Simulation summary

O-deficient site (V_O) with added H close to the a-Al₂O₃/a-SiO₂ interface, 0.6 Å into the amorphous Al2O3 from interface 1 / DFT (r2SCAN) (remark: one site in one model; shallow levels aren't counted; the passivant doesn't stay bonded at the defect; includes a wider rearrangement of the stack; its depth differs with its charge) / equilibrium charge state for EF = E_VBM of a-Al₂O₃ 3 e / stable charge state at the CBM of amorphous Al₂O₃ -1 e
NiSi (Pnma), Ag migration by the vacancy mechanism, on Si's site, paired with a vacancy of Si, axes b < a < c, rich limits set by the pure elements or spontaneous vacancies, ignoring other compounds / PBEsol on r²SCAN geometries (remark: the same calculation in r2SCAN missed its lab check; an upper bound; diffusion in real samples may be far faster) / Ni-rich activation energy for diffusion via equilibrium vacancies 2.27 eV / Si-rich activation energy for diffusion via equilibrium vacancies 3.45 eV
amorphous SiO₂ film surface with an areal OH density of 4.1/nm², reaction O-H* + Ru(cymene)(chd) → O-Ru(cymene)(chd·H)* (Ru(cymene)(chd) = (1,3-cyclohexadiene)(p-cymene)ruthenium) at a full inhibitor layer of (dimethylamino)trimethylsilane (bound by SiMe3(NMe2) + H* → SiC3H9* + C2H7N; 2.8 per nm²), less one molecule per cell,, 1.45 nm² cell / r²SCAN+rVV10 (remark: an unconfirmed saddle; one patch of a glass that a learned potential made; the slab has a lower form) / interatomic distance between the reacting hydrogen and carbon atoms at the transition state 1.11 Å / interatomic distance between the reacting ruthenium and oxygen atoms at the transition state 3.17 Å / interatomic distance between the reacting oxygen and hydrogen atoms at the transition state 2.10 Å / interatomic distance between the reacting ruthenium and carbon atoms at the transition state 2.75 Å
IGZO (P2/m), oxygen–gallium divacancy, Ga and Zn ordered in rows, charge 0, spin 1/2, on the O site with 2 Ga and 2 Zn at a mean 1.99 Å, about C1 symmetry, nucleus: O with 2 Ga at 1.88 to 2.17 Å and 2 Zn at 1.99 to 2.00 Å, 2.55 Å from the atom with the most spin / hybrid DFT (HSE06) / ¹⁷O A_iso -22.3 MHz / uniaxial hyperfine constant b of the oxygen-17 nucleus (A∥ = a + 2b) -13.5 MHz / local spin population from Voronoi analysis 0.075 electrons / net s-electron spin within the atom's projector augmented-wave sphere 0.003 electrons / p-orbital spin population in the atom's PAW sphere 0.068 electrons
gas-phase reaction AlH2(Me-amd) → AlH(CH3NC(CH2)NCH3) + H2, Me-amd: N,N'-dimethylacetamidinate / transition-state theory on r²SCAN-D4//PBE0-D3(BJ) with Lindemann falloff (remark: the same calculation in ωB97M-V missed its lab check on main-group rates) / log₁₀ of the unimolecular rate constant k_uni (s⁻¹) at 300 °C in 100 Pa of N₂ -6.5
unimolecular gas-phase decomposition of CHF₂CF₂CHF₂ to CHF₂CF₂ + CHF₂, parent molecule: 1,1,2,2,3,3-hexafluoropropane / r²SCAN-D4//ωB97X-D3(BJ) (remark: not checked against measurements) / bond dissociation energy (BDE) at 0 K 3.58 eV
gaseous Te(NCO)2⁻, doublet, anion of: bis(isocyanato)tellurium / ωB97X-D3(BJ) / distance from the tellurium centre to a ligand nitrogen atom 2.222 Å / N–Te–N angle 180 deg
the gas-phase ligand exchange Ni(CH2CHCH2)Cp + Al(CH3)3 → Ni(CH2CHCH2)(CH3) + Al(CH3)2Cp / ωB97M-V//ωB97X-D3(BJ) / κ_Eck at 100 °C for the highest-lying TS 1 / κ_Eck at 200 °C for the highest-lying TS 1 / κ_Eck at 300 °C for the highest-lying TS 1 / κ_Eck at 400 °C for the highest-lying TS 1
alpha-alumina, complex formed by a vacancy on the oxygen sublattice and fluorine substituting for oxygen, charge 0, spin 1/2, about C1 symmetry, nucleus: Al with 5 O at 1.88 to 2.01 Å, 2.71 Å from the atom with the most spin / hybrid DFT (HSE06) / quadrupole coupling constant CQ(²⁷Al) -6.44 MHz / asymmetry parameter η 0.35 / local spin population from Voronoi analysis 0.186 electrons / net s-electron spin within the atom's projector augmented-wave sphere 0.050 electrons / p-orbital spin population in the atom's PAW sphere 0.043 electrons / Nd↑ − Nd↓ in the atom's PAW sphere 0.008 electrons
gaseous SiMe2(NMe2)2, name: bis(dimethylamino)dimethylsilane / B2GP-PLYP-D3(BJ)//ωB97X-D3(BJ) (remark: not checked against measurements) / vertical ionization potential 7.97 eV / adiabatic ionisation potential (AIP) 7.18 eV
layer-ordered wurtzite AlN with In on 25% of cation sites, filling one basal plane after the next adjacent one, stress-free, Al36In12N48 cell / r²SCAN+rVV10 (remark: not checked against measurements) / lattice constant a 3.198 Å / c 5.226 Å
extra F atom on the S side of free-standing Janus monolayer MoSSe in the 2H phase / dielectric-dependent range-separated hybrid r²SCAN (remark: such values missed their lab check) / (0/+) charge transition level above the VBM 1.19 eV / (0/+) charge transition level below the CBM 1.40 eV / vacuum-referenced (+1/0) charge transition level -5.14 eV / (−/0) charge transition level above the VBM 1.77 eV / (−/0) charge transition level below the CBM 0.82 eV / vacuum-referenced (0/-1) charge transition level -4.57 eV
polar orthorhombic (Pca21) HfO2 with Lu on 3.12% of the cation sites and Nb on 3.12% of the cation sites, stress-free, one quasi-random Hf30LuNbO64 cell, uniform polarization reversal with the polar and spacer layers swapping roles / DFT (r2SCAN) (remark: not checked against measurements) / energy of the switched state referenced to the as-built state, dopants staying on the same sites 0.3 meV per formula unit / Psp (half the switching charge along c) 52.0 μC/cm²
all-amorphous Al₂O₃-on-InGa₃Zn₂O₈ stack, O atom (bonded to 3 Ga at 1.83 to 1.93 Å; 6.1 Å into the amorphous InGa3Zn2O8 from the interface) in a stack / r²SCAN ΔSCF on HSE06 geometries (remark: atoms' shifts narrowly missed their lab check; one small model of the interface) / oxygen 1s binding energy minus its average over the interior of the amorphous InGa₃Zn₂O₈ layer 0.51 eV
zinc blende boron phosphide, oxygen substituting for phosphorus, neutral, 1 unpaired electron / PBEsol (partly with r²SCAN force constants) + T-matrix and Boltzmann transport (remark: the same calculation in r2SCAN missed its lab check; leaves out scattering by the defect's spin or reorientation; from a small supercell, whose images affect the defect strongly) / defect concentration for a 10% reduction in lattice thermal conductivity at 300 K 6.6e+18 cm⁻³ / defect concentration for a 50% reduction in lattice thermal conductivity at 300 K 9e+19 cm⁻³
In₂O₃ in the amorphous phase, In atom (bonded to 6 O at 2.13 to 2.29 Å), defect-free, quenched sample 2 / LAK on r²SCAN geometries (remark: such values missed their lab check, which had only other elements; a learned potential made the glass) / C_Q(¹¹⁵In) -199 MHz
step with initial state cyclo[C(CHC)CCCHCHCH]* and final state CCHCHCHC(C)CHC* on Ru (0001) / harmonic transition-state theory on RPBE//rev-vdW-DF2 / log10 of the rate constant of the forward reaction in s⁻¹ at 200 °C 3.7 / log10 of the rate constant of the forward reaction in s⁻¹ at 300 °C 5.4 / log10 of the rate constant of the forward reaction in s⁻¹ at 400 °C 6.6 / 300 °C reverse rate constant, log10(k/s⁻¹) 4.3
cubic yttrium oxide (Ia-3), nitrogen substituting for oxygen, charge +3, spin 1, about C1 symmetry / r²SCAN on HSE06 geometries (remark: this charge is never the stable one) / total nitrogen spin population 1.27 electrons / total oxygen spin population 0.68 electrons / total yttrium spin population 0.06 electrons
amorphous Ta2O5 with 4.7 OH per nm², bis(ethylcyclopentadienyl)ruthenium adsorbed on a full inhibitor layer of butanethiol (bound by BuSH + OH* → C4H9S* + H2O; 3.1 per nm²), less one molecule per cell,, 1.27 nm² cell / transition-state theory on HSE06-D3(BJ)//r²SCAN+rVV10 (remark: not checked against measurements; one patch of a glass that a learned potential made; the slab has a lower form; with estimated vibrations) / Arrhenius activation energy Ea,des for desorption of the intact molecule, T = 250 °C 1.46 eV / lg(k_des/s⁻¹), molecular desorption, T = 150 °C 0.8 / lg(k_des/s⁻¹), molecular desorption, T = 250 °C 4.2 / lg(k_des/s⁻¹), molecular desorption, T = 350 °C 6.4
Ca/Mo-codoped HfO₂ in the antipolar Pbca phase, 6.25 cation% Ca and 6.25 cation% Mo, stress-free, one quasi-random Hf28Ca2Mo2O64 cell / HSE06 on r²SCAN+rVV10 geometries (remark: not checked against measurements) / calculated VBM–CBM gap (counting any defect levels) 3.08 eV
TiN(100) (clean surface), C atom (bonded to 3 H and C; one of 2 alike) of intact adsorbed acetylacetone (enol), coverage 0.86 per nm² / RPBE ΔSCF on r²SCAN+rVV10 geometries (remark: not checked against measurements; the hole is probably overscreened in this small cell) / core-level C 1s binding-energy shift (relative to C bonded to 3 H and C in gaseous Hacac, 1.49 Å from its heavy neighbour, after adding the adsorbate-free surface's work function) -3.20 eV
amorphous Si₃N₄ film surface with NH₂ and NH site densities of 4.3 and 4.3 nm⁻², respectively, reaction MoOF4 → MoOF3* + F* (opening one of the surface's Si-N bonds), 1.16 nm² cell, gas at 10 Pa / transition-state theory on r²SCAN+rVV10 (remark: this method missed its lab check on sticking probabilities; an electron probably moves on adsorption; its edge-sharing tetrahedra may be unusually reactive; one patch of a glass that a learned potential made; the slab has a lower form) / base-10 logarithm of the Arrhenius A factor for reaction from the adsorbed precursor state in s⁻¹ at 250 °C 12.6 / log10 of the surface reaction rate constant relative to the adsorbed state, k in s⁻¹, T = 250 °C 5.5
H-passivated AlN(0001), except at the reaction site, reaction Ga(CH3)3(g) + NH2* → NH(Ga(CH3)2)* + CH4(g) (exchange with a surface group; the two bonds swap partners) at a surface Al atom, H on three top atoms in four, a neighbouring Al bears H, 1.00 nm² cell / transition-state theory on r²SCAN+rVV10 (remark: not checked against measurements; a lower path may exist; the surface rearranged as it relaxed) / decadic logarithm of the rate per available site in 1/s, from the gas phase over the barrier, at 1 Torr and 1100 °C -2.8 / decadic logarithm of the rate per available site in 1/s, from the gas phase over the barrier, at 1 Torr and 1350 °C -2.2 / decadic logarithm of the rate per available site in 1/s, from the gas phase over the barrier, at 1 Torr and 1600 °C -1.8 / log10[k(1100 °C)/s⁻¹], starting from the adsorbed state 7.3 / log10[k(1350 °C)/s⁻¹], starting from the adsorbed state 8.1 / log10[k(1600 °C)/s⁻¹], starting from the adsorbed state 8.7
gaseous Al(vinyl)⁺, doublet, cation of: vinylaluminium / ωB97X-D3(BJ) / distance from the aluminum centre to a ligand carbon atom 1.941 Å
gas-phase reaction Cr(C2Me2)(CO)5 → Cr(CO)5 + butyne, C2Me2: 2-butyne, butyne: 2-butyne / CCSD(T)//PBE0-D3(BJ) (remark: the program warned about an electronic state) / reaction enthalpy for bond cleavage at 298 K 109.7 kJ mol⁻¹
indium arsenide (F-43m), in tension along [100], other stresses relaxed / RPBE (remark: not checked against measurements) / engineering strain corresponding to the ideal tensile strength 32.5 %
hydrogen-free silicon oxycarbide glass with 9 atomic percent carbon (simulated as Si₄₂C₁₀O₆₄), reaction Si-O + HF → Si-F + H-O of one molecule with one Si-O bond, at one 1.61 Å bond picked as typical, with the attacked Si bonded to 4 O, and the leaving O to 2 Si at an angle of 122° to the bond, with the molecule beside it, before it reacts / r²SCAN+rVV10 (remark: the glass is a bond-switching model) / Si–O distance (attacked atom to leaving atom) 1.61 Å / internuclear distance r between the attacked silicon and the fluorine of the attacking molecule 3.97 Å / internuclear distance r from the transferred H to the F of the attacking molecule 0.95 Å / d(O_leaving–H_transferred) 3.57 Å
ZB gallium arsenide, complex formed by a vacancy on the arsenic sublattice and nitrogen substituting for arsenic, charge 0, spin 1/2, about C1 symmetry, nucleus: As with 4 Ga at 2.44 to 2.56 Å, 2.56 Å from the atom with the most spin / r²SCAN on HSE06 geometries (remark: this charge is never the stable one; the sign means little, as η is near 1) / arsenic-75 quadrupolar coupling constant CQ 28.2 MHz
substitutional Ti at the Co site 0.7 Å below the Si-terminated CoSi₂(111) surface / BEEF-vdW on rescaled rev-vdW-DF2 geometries (remark: the same calculation in rev-vdW-DF2 missed its lab check on pure metals; the thin clean slab is slightly more stable with its upper planes slid; reference state: metastable, as the impurity lies lower away from the site) / seg. energy (ref. like site at depth 3.8 Å, negative favors this site) -0.73 eV
the reaction Ir(C2H4)2* → Ir(C2H4)* + C2H4* on Al/Ir-terminated IrAl(110) / rev-vdW-DF2 (remark: this method missed its lab check) / intrinsic activation energy of the surface step, from the adsorbed reactant 0.72 eV
gaseous TiPhCl3, name: trichloro(phenyl)titanium / ωB97M-V without VV10//ωB97X-D3(BJ) / dipole moment 2.91 D
amorphous phase of In-Ga-Zn-O with 1:1:2 cation stoichiometry, O atom (bonded to 2 In, 1 Ga and 1 Zn; 3.18 Å from the defect) at an O vacancy holding two H (charge 0; as two H on metals; the missing O was bonded to 2 In and 2 Zn; nearest metals Zn at 2.1 Å, Zn at 2.2 Å, In at 2.2 Å, In at 2.5 Å and Zn at 3.5 Å) / DFT (r2SCAN) (remark: not checked against measurements; a learned potential made the glass; with the core hole its sign may differ) / initial-state contribution to the O 1s binding energy shift from the average over O atoms in the defect-free film 0.32 eV / initial-state O 1s core-level shift (CLS) from the same atom's binding energy in the pristine structure 0.14 eV